Computed values

Y5Cu4Ga (space group P4/mmm), +2.4% uniaxial strain along [001]; PET-MAD-S 1.6 (machine-learned potential); ΔE vs. the undeformed cell: 3.020 meV atom⁻¹; σ (uniaxial, tension positive): 1.894 GPa
GaAlPAs (space group Pmm2), -3% biaxial strain in the (001) plane, other dimensions held; MS2; ΔE vs. the undeformed cell: 24.88 meV atom⁻¹; ⟨σ∥⟩ (tension positive): -6.499 GPa
beta-NaFeO2-type ZnGeN2, +2% uniaxial strain along [001], other dimensions held; PET-MAD-S 1.6 (machine-learned potential); ΔE vs. the undeformed cell: 5.136 meV atom⁻¹; σ (uniaxial, tension positive): 7.211 GPa
Na6CrFeSi2C2O14 (space group Pm), +0.75% shear strain between [010] and [100]; MACE-MPA-0 (machine-learned potential) (remark: not the ground state); ΔE vs. the undeformed cell: 0.065 meV atom⁻¹; τ: 0.231 GPa
La2TaNbO8 (space group P2), +0.75% shear strain between [100] and [010]; MACE-MPA-0 (machine-learned potential); ΔE vs. the undeformed cell: 0.126 meV atom⁻¹; τ: 0.381 GPa
Cu2GaAlO4 (space group P-3m1), -0.8% biaxial strain in the (0001) plane; PET-MAD-S 1.6 (machine-learned potential); ΔE vs. the undeformed cell: 1.411 meV atom⁻¹; ⟨σ∥⟩ (tension positive): -2.765 GPa
alpha-PbO (space group P4/nmm), -2% uniaxial strain along [110]; r2SCAN+rVV10; ΔE vs. the undeformed cell: 3.158 meV atom⁻¹; σ (uniaxial, tension positive): -2.559 GPa
PdNi3GeSi3 (space group R3), -1% uniaxial strain along [11-20]; SevenNet-0 (machine-learned potential); ΔE vs. the undeformed cell: 0.242 meV atom⁻¹; σ (uniaxial, tension positive): -0.627 GPa
ScV2 (space group P6/mmm), +2% biaxial strain in the (0001) plane; CHGNet 0.3.0 (machine-learned potential); ΔE vs. the undeformed cell: 9.411 meV atom⁻¹; ⟨σ∥⟩ (tension positive): 3.287 GPa
CoGe2 (space group P42/mnm), +2% biaxial strain in the (001) plane; PET-OMat-S (machine-learned potential); ΔE vs. the undeformed cell: 8.142 meV atom⁻¹; ⟨σ∥⟩ (tension positive): 3.697 GPa
ZrNi3Ge2Si2 (space group Pm), +5.4% shear strain between [010] and [100]; SevenNet-l3i5 (machine-learned potential); ΔE vs. the undeformed cell: 6.069 meV atom⁻¹; τ: 2.441 GPa
NbCo4Pt (space group F-43m), +3% biaxial strain in the (001) plane; PET-OMat-S (machine-learned potential); ΔE vs. the undeformed cell: 21.43 meV atom⁻¹; ⟨σ∥⟩ (tension positive): 8.746 GPa
ZrTiPd2Si4 (space group Pm), -1.5% biaxial strain in the (001) plane; PET-OMat-S (machine-learned potential); ΔE vs. the undeformed cell: 4.299 meV atom⁻¹; ⟨σ∥⟩ (tension positive): -2.750 GPa
Mn8Co10NiPd (space group I4/mmm), -2.4% biaxial strain in the (001) plane; PET-OMat-S (machine-learned potential); ΔE vs. the undeformed cell: 9.800 meV atom⁻¹; ⟨σ∥⟩ (tension positive): -5.538 GPa
Bi2TeI (space group R-3m), -2.4% biaxial strain in the (0001) plane, other dimensions held; SevenNet-l3i5+D3(BJ) (machine-learned potential); ΔE vs. the undeformed cell: 7.786 meV atom⁻¹; ⟨σ∥⟩ (tension positive): -1.492 GPa
Ta2Co2Al (space group P4/mbm), +3% biaxial strain in the (001) plane, other dimensions held; MS-B86bl (remark: doubtful); ΔE vs. the undeformed cell: 32.73 meV atom⁻¹
6H-ZnS (space group P63mc), -1.5% uniaxial strain along [11-20]; SevenNet-l3i5 (machine-learned potential); ΔE vs. the undeformed cell: 1.176 meV atom⁻¹; σ (uniaxial, tension positive): -1.237 GPa
SrAg2SnS4 (space group I222), -2.4% uniaxial strain along [010], other dimensions held; GGA-PBEsol; ΔE vs. the undeformed cell: 2.782 meV atom⁻¹; σ (uniaxial, tension positive): -1.509 GPa
V2MoSn (space group Ama2), +1.5% biaxial strain in the (010) plane; r²SCAN; ΔE vs. the undeformed cell: 6.238 meV atom⁻¹; ⟨σ∥⟩ (tension positive): 4.306 GPa
MoAu5 (space group P2/m), -1.6% biaxial strain in the (001) plane; EAM (force field); ΔE vs. the undeformed cell: 1.959 meV atom⁻¹; ⟨σ∥⟩ (tension positive): -1.206 GPa
Ga3AlP2As2 (space group Fmm2), +1.5% biaxial strain in the (100) plane, other dimensions held; r²SCAN; ΔE vs. the undeformed cell: 5.648 meV atom⁻¹; ⟨σ∥⟩ (tension positive): 2.829 GPa
CsRb4CuSb2 (space group R-3m), +2.25% shear strain between [0001] and [1-100]; r²SCAN; ΔE vs. the undeformed cell: 0.104 meV atom⁻¹; τ: 0.039 GPa
SiO2 (space group Cc), -0.75% biaxial strain in the (001) plane; Tersoff (force field); ΔE vs. the undeformed cell: 0.773 meV atom⁻¹; ⟨σ∥⟩ (tension positive): -1.049 GPa
Ba2SrIn2As4 (space group C2/m), +2.4% biaxial strain in the (001) plane, other dimensions held; r²SCAN; ΔE vs. the undeformed cell: 9.837 meV atom⁻¹; ⟨σ∥⟩ (tension positive): 2.132 GPa